crystal	symmetry	functional	result
RbNi3(CO3)4	R32	HSE06	sizes of the largest moments within atomic spheres (Ni) 1.67 μB
Co$_{4}$FeLa$_{3}$O$_{15}$Sr$_{2}$	R3m	HSE06	sizes of the largest moments within atomic spheres (Fe) 3.71 μB; sizes of the largest moments within atomic spheres (Co) 1.91 μB; sizes of the largest moments within atomic spheres (O) 0.12 μB
F$_{4}$Mn	I4$_{1}$md	HSE06	sizes of the largest moments within atomic spheres (Mn) 2.43 μB
CaLa$_{2}$MoO$_{6}$	P2$_{1}$/c	HSE06	sizes of the largest moments within atomic spheres (Mo) 1.07 μB